Calculated properties

VB(001)/tetragonal ZrO2(100) interface, coincidence cell 2 by r2SCAN+rVV10 with HSE06 band edges (remark: this method failed a lab check: a barrier's change between two metals on one substrate) → electron barrier 1.37 eV, hole barrier 4.32 eV
film of AlWO4(20-1) on AlInAs2(100) [zincblende (110)] by r2SCAN+rVV10 with HSE06 band edges → valence offset (film less substrate) -1.38 eV, conduction offset (film less substrate) -0.451 eV
Mg2TaN3 (space group #36) by DFT-r2SCAN → shear modulus 57 GPa, Young's modulus 150 GPa
MoS2 on ZrNBr by r2SCAN+rVV10 with HSE06 band edges → electron barrier from the lower sheet into the upper 0.258 eV
Ta2Te3(20-1) on top of AlInAs2(100) [zincblende (110)] by r2SCAN+rVV10 (remark: this method failed a lab check: work of separation) → work of separation 0.255 J/m²
trigonal La2O3(0001) on top of K2PdCl6(111) by r2SCAN+rVV10 → work of separation 0.619 J/m², shortest distance across 2.57 Å, interface dipole -0.177 eV
Al(111) on top of Bi2Ru2O7(111), coincidence cell 3 by r2SCAN+rVV10 → shortest distance across 1.79 Å
Al0.25Ga0.75As/Al0.6875Ga0.3125As on GaAs(001) by HSE06 + spin-orbit coupling → electron barrier from the first layer into the second 0.0777 eV, hole barrier from the first layer into the second 0.253 eV, calculated first layer's gap 1.62 eV, calculated second layer's gap 1.95 eV
CaMg2Bi2(0001) on top of Cs2Se3(110) by r2SCAN+rVV10 → work of separation 0.453 J/m², shortest distance across 2.61 Å, interface dipole 0.463 eV
Au(001) bonded to TaC(110) by r2SCAN+rVV10 → work of separation 2.93 J/m², work of adhesion (at most twice the metal's surface energy) 2.79 J/m², contact angle 0 degrees, spacing 2.13 Å
La2Zr2O7 (space group Fd-3m), (110) surface by DFT-r2SCAN → surface energy 1.34 J/m2
Ta on InAs(001) by DFT-r2SCAN → interface energy -0.213 J/m²
Be/Si(111) interface by DFT-r2SCAN → interface energy 1.28 J/m²
TiSi2(001) (Cmcm) on top of cubic TaN(100), coincidence cell 2 by r2SCAN+rVV10 → work of separation 2.24 J/m², shortest distance across 2.10 Å, contact potential 1.47 eV
HfO2 with a Co3Cu overlayer by DFT-r2SCAN (remark: a learned potential made the glass; this method failed a lab check: effective work function on HfO₂) → effective work function 4.21 eV
Ga2SbAs (space group #122) by r2SCAN+rVV10 → volume 25.3 Å³/atom
Pbcn V2C(010) on F-43m GaN(110) by r2SCAN+rVV10 → shortest distance across 1.97 Å
Os on BP(001) by DFT-r2SCAN → interface energy 2.12 J/m²
Co3Ni (space group Pm-3m) by DFT-r2SCAN → density 9.14 g/cm³, energy above competing phases 14 meV/atom, cohesive energy 4.72 eV/atom, states at Fermi level 0.73 per eV per atom
junction between AlSb and AlxGa1−xSb (x = 0.4375) on a (110) InAs substrate by HSE06 + spin-orbit coupling → electron barrier from the first layer into the second -0.0458 eV, hole barrier from the first layer into the second -0.241 eV, calculated first layer's gap 1.36 eV, calculated second layer's gap 1.07 eV
Nb5Te4(110)/tetragonal BaTiO3(210) interface by r2SCAN+rVV10 with HSE06 band edges (remark: this method failed a lab check: a barrier's change between two metals on one substrate) → electron barrier 0.105 eV, hole barrier 3.18 eV
BiPO4(0001) on top of Ge(111) by r2SCAN+rVV10 → work of separation 1.23 J/m², shortest distance across 1.87 Å, interface dipole -0.228 eV
Fm-3m Cs2ZrCl6(111) on P63/mmc MoTe2(0001) by r2SCAN+rVV10 with HSE06 band edges → valence offset (film less substrate) -2.70 eV, conduction offset (film less substrate) 1.01 eV
bilayer with CaI2 on top of InSe by r2SCAN+rVV10 with HSE06 band edges (remark: this method failed a lab check: barrier for holes) → hole barrier from the lower sheet into the upper 0.610 eV
Ta2C(0001) on top of Ho(0001) by r2SCAN+rVV10 → work of separation 3.52 J/m², shortest distance across 3.00 Å, contact potential 1.68 eV
PbO on phosphorene by r2SCAN+rVV10 → binding energy 14.8 meV/Å², spacing 3.58 Å, interface dipole -0.305 eV
BeTe(110) on top of HfGeTe4(010) by r2SCAN+rVV10 → work of separation 0.287 J/m², shortest distance across 2.78 Å, interface dipole 0.566 eV
PdCoO2(0001)/Sc2O2S(0001) interface, coincidence cell 2 by r2SCAN+rVV10 with HSE06 band edges (remark: this method failed a lab check: a barrier's change between two metals on one substrate) → electron barrier 1.49 eV, hole barrier 1.75 eV
film of RbSmO2(0001) on Ag2GeS3(100) by r2SCAN+rVV10 with HSE06 band edges (remark: 4f levels left out) → valence offset (film less substrate) 1.03 eV, conduction offset (film less substrate) 4.29 eV
film of SrAs(10-10) on ZnTe(110) by r2SCAN+rVV10 with HSE06 band edges → valence offset (film less substrate) 0.791 eV, conduction offset (film less substrate) -0.672 eV
trigonal La2O3(0001) on top of rhombohedral CuAlO2(01-12) by r2SCAN+rVV10 → work of separation 1.25 J/m², shortest distance across 1.80 Å, interface dipole -0.922 eV
CaSe(100) on top of Ca2ZnN2(001) by r2SCAN+rVV10 → work of separation 0.529 J/m², shortest distance across 2.35 Å, interface dipole 0.941 eV